DFT results

According to dielectric-dependent r2SCAN hybrid on r2SCAN geometries, N on the C sublattice at the Si-terminated core of the Frank partial dislocation of vacancy character in carborundum (No. 186) (4H polytype, b = 1/4[0001], ξ along ⟨11-20⟩, faulted (0001) plane, lowest-energy core among those searched, 12.3 Å line length per defect) (remark: the same calculation in r2SCAN missed its lab check in Si) has a binding energy to the dislocation in charge state +1 (positive = attractive) of 0.41 eV.

According to HSE06 on r2SCAN geometries, Ni_Si at the perfect screw dislocation in elemental silicon (No. 227) (Burgers vector 1/2⟨110⟩, line along ⟨110⟩, core structure: glide set, reconstructed with a double period, one defect per 15.4 Å of line) (remark: the same calculation in r2SCAN missed its lab check) has a dislocation binding energy for a Fermi level 0.22 eV above the valence band maximum, positive if attractive of 1.72 eV and a dislocation binding energy for a Fermi level 0.95 eV above the valence band maximum, positive if attractive of 1.35 eV.

At the r2SCAN meta-GGA level, Cu_i at the Ga-terminated core of the 30° Shockley partial in gallium(III) phosphide (No. 216) (Burgers vector 1/6⟨112⟩, line along ⟨110⟩, glide plane (111), core structure: glide set, with its core atoms paired along the line, one defect per 15.4 Å of line) (remark: this method missed its lab check in Si; includes the potential of a charged line, which depends on the cell) shows a binding energy to the dislocation in charge state +1 (positive = attractive) of 0.70 eV and a binding energy to the dislocation in charge state -1 (positive = attractive) of 1.33 eV.

According to r2SCAN meta-GGA, interstitial Li at the P core of the 60° perfect dislocation in indium(III) phosphide (No. 216) (Burgers vector 1/2⟨110⟩, line along ⟨110⟩, glide plane (111), core structure: glide set, with a 5/7 ring and a single period, one defect per 16.7 Å of line) (remark: this method missed its lab check in Si; includes the potential of a charged line, which depends on the cell) has a dislocation binding energy for a Fermi level 0.53 eV above the valence band maximum, positive if attractive of 0.53 eV and a dislocation binding energy for a Fermi level 0.89 eV above the valence band maximum, positive if attractive of 0.53 eV.